crystal  symmetry  system  functional  remark  result
bare Ru(0001)  -  band of the symmetric Ru-N stretch of NH bonded to N and two Ru (mixed with the skeletal bend at NH bonded to N and two Ru; skeletal bend at Ru bonded to N and 9 Ru; one mode per cell) at the reacting site after the step N2H4 → NHNH2* + H* (N2H4 dissociates at a bond to H), 1.0 nm² cell  r2SCAN+rVV10  not checked against measurements; the product may have lower forms  infrared intensity per cell for polarization perpendicular to the surface 0.6 km/mol
monoclinic zirconium oxide  P2$_{1}$/c  V$_\text{O}$–N$_\text{O}$ center, charge 0, spin 1/2, on the O site with 4 Zr at a mean 2.21 Å and the O site with 3 Zr at a mean 2.09 Å, about C1 symmetry, nucleus: N with 4 Zr at 2.09 to 2.24 Å, part of the defect, 4.41 Å from the atom with the most spin  PBEsol on HSE06 geometries  -  ¹⁴N Fermi contact hyperfine constant 0.52 MHz; nitrogen-14 anisotropic hyperfine parameter (A∥ − a)/2 1.31 MHz; ¹⁴N nuclear quadrupole coupling constant -0.62 MHz; integrated spin magnetization in the atom's Voronoi volume 0.051 electrons
dissociative ionization of gaseous Rh(SiH$_{3}$)(CO)$_{3}$ by electron impact to give Rh(CO)$_{3}$ + SiH$_{3}$⁺ + 2 e⁻  -  -  B2GP-PLYP-D3(BJ)//ωB97X-D3(BJ)  not checked against measurements  E$_{th}$ (thermochemical, 0 K) 10.97 eV
aqueous-phase scission of the silicon–oxygen bond in Si(OSiH$_{3}$)$_{2}$(OCH$_{3}$)-OSiH$_{3}$ (a molecular model for SiO$_{2}$) by HF  -  associative pathway, 3 additional explicit waters, etchant concentration 1 mol/L  LC-ωPBE-D3(BJ)/SMD//B3LYP-D4  this method missed its lab check; in ωB97M-V/SMD it lies below a neighboring minimum, so is no barrier from that side  Gibbs free energy of the second transition state (H transfer) relative to the separated reactants at 25 °C 49.2 kJ/mol; ΔG(TS3, Si–O cleavage) vs. separated reactants at 25 °C 50.7 kJ/mol